PbSe2 (space group Pa-3), +2.4% biaxial strain in the (111) plane by HSE06 → calculated minimum direct band gap 1.159 eV, E_strain 3.765 meV per atom, average of the two in-plane principal stresses (tension taken as positive) 0.811 GPa